Formula; System; Functional; Remark; Result
the reaction Ta(CH3)3Cl2* → Ta(CH3)2Cl2* + CH3* on Si-terminated TaSi2(10-12) precovered with 6.5 CH3 per nm²; 1.53 nm² cell; RPBE//rev-vdW-DF2; "the surface itself rearranges; the layer rearranges into a higher form than its reference, and a lower one may exist"; transition-state energy relative to the gas-phase reactant 4.03 eV
N2H4* → 2 NH2* step on Ir(111) bearing an adlayer of 2.9 CH2CHCH2/nm²; 1.03 nm² of surface per periodic cell; rev-vdW-DF2; "this method missed its lab check on clean surfaces' barriers; the layer rearranges into a higher form than its reference, and a lower one may exist; any barrier to entering the layer is left out"; transition-state energy relative to the gas-phase reactant -0.95 eV
reaction chd* → cyclo[CH2CHCHCHCHCH]* + H* on Ru(0001) precovered with 1.3 PhEt per nm²; 1.59 nm² cell, PhEt: ethylbenzene, chd: 1,3-cyclohexadiene; r²SCAN+rVV10//rev-vdW-DF2; "the same calculation in rev-vdW-DF2 missed its lab check on clean surfaces' barriers; any barrier to entering the layer is left out; the top lies below the separated reactants or products"; transition-state energy relative to the gas-phase reactant -2.39 eV
elementary step MoO2I2* → MoO2I* + I* on Al-covered Mo(110) with 14.3 preadsorbed Al atoms per nm²; 1.12 nm² of surface per periodic cell; r²SCAN+rVV10//rev-vdW-DF2; the same calculation in rev-vdW-DF2 missed its lab check on clean surfaces' barriers; "transition-state energy relative to the gas-phase reactant -4.50 eV; transition-state destabilisation relative to the clean surface, both energies referenced to the gas (positive = less stable) 2.12 eV"
the reaction Rh(CH2CHCH2)(CO)2* → Rh(CH2CHCH2)(CO)* + CO* on Rh(111) precovered with 7.9 O per nm²; 1.01 nm² cell; optB88-vdW//rev-vdW-DF2; "the same calculation in rev-vdW-DF2 missed its lab check on clean surfaces' barriers; the saddle has no imaginary mode on a rigid slab; the layer rearranges into a higher form than its reference, and a lower one may exist; the search may have missed a lower arrangement of the layer"; "transition-state energy relative to the gas-phase reactant -1.55 eV; transition-state destabilisation relative to the clean surface, both energies referenced to the gas (positive = less stable) 1.44 eV"
reaction Si2Cl6* → 2 SiCl3* on Si-terminated C54-TiSi2(111) precovered with 5.1 I per nm²; 1.36 nm² of surface per periodic cell; RPBE//rev-vdW-DF2; "the surface itself rearranges; the barrier may be too low, as DFT didn't follow the whole path"; transition-state energy relative to the gas-phase reactant 3.89 eV
reaction Rh(CH2CHCH2)(CO)2* → Rh(CO)2* + CH2CHCH2* on Si-terminated MnP-type RhSi(011) (axes b < a < c) precovered with 20.2 Rh per nm²; 1.58 nm² of surface per periodic cell; optB88-vdW//rev-vdW-DF2; "the same calculation in rev-vdW-DF2 missed its lab check on clean surfaces' barriers; the surface itself rearranges"; "transition-state energy relative to the gas-phase reactant -4.31 eV; transition-state destabilisation relative to the clean surface, both energies referenced to the gas (positive = less stable) -1.63 eV"
reaction NiCp2* → Ni(Cp)* + (Cp)* on Ni/Si-terminated NiSi(111) precovered with 2.6 H per nm²; 1.54 nm² of surface per periodic cell; rev-vdW-DF2; "this method missed its lab check on clean surfaces' barriers; any barrier to entering the layer is left out; DFT didn't follow the whole path"; transition-state energy relative to the gas-phase reactant 0.00 eV
SiH3N(CH3)2(ads) → N(CH3)2(ads) + SiH3(ads) on NbSi2(10-12) (Si termination, I precoverage 5.2 nm⁻²); 1.53 nm² of surface per periodic cell; r²SCAN+rVV10//rev-vdW-DF2; "the same calculation in rev-vdW-DF2 missed its lab check on clean surfaces' barriers; the layer rearranges into a higher form than its reference, and a lower one may exist; further bonds break past the saddle"; transition-state energy relative to the gas-phase reactant 0.82 eV
reaction CoCp2* → Co(cyclo[CCHCHCHCH])(Cp)* + H* on Co/Si-terminated CoSi(100) precovered with 10.2 H per nm²; 1.56 nm² of surface per periodic cell; RPBE//rev-vdW-DF2; any barrier to entering the layer is left out; transition-state energy relative to the gas-phase reactant 0.70 eV
SiHCl3* → SiCl3* + H* on Ru/Si-terminated CsCl-type RuSi(110) with 7.2 Cl/nm² preadsorbed; 0.97 nm² of surface per periodic cell; RPBE//rev-vdW-DF2; "the layer rearranges into a higher form than its reference, and a lower one may exist; a lower path may have been missed; DFT didn't follow the whole path"; transition-state energy relative to the gas-phase reactant 2.37 eV
the reaction SiCl4* → SiCl3* + Cl* on Si-terminated NiSi2(111) precovered with 8.7 Cl per nm²; 1.15 nm² cell; rev-vdW-DF2; "this method missed its lab check on clean surfaces' barriers; the barrier may be too high, as the path starts above the reactants' lowest state; the surface itself rearranges; the layer rearranges into a higher form than its reference, and a lower one may exist; the barrier may be too low, as DFT didn't follow the whole path"; transition-state energy relative to the gas-phase reactant 2.63 eV
the reaction SiO* → O* + Si* on Si-terminated Mo3Si(110) precovered with 17.7 Si per nm²; 1.35 nm² cell; r²SCAN+rVV10//rev-vdW-DF2; "the same calculation in rev-vdW-DF2 missed its lab check on clean surfaces' barriers; the barrier may be too high, as the path starts above the reactants' lowest state; the search may have missed a lower arrangement of the layer"; "transition-state energy relative to the gas-phase reactant -2.18 eV; transition-state destabilisation relative to the clean surface, both energies referenced to the gas (positive = less stable) 0.09 eV"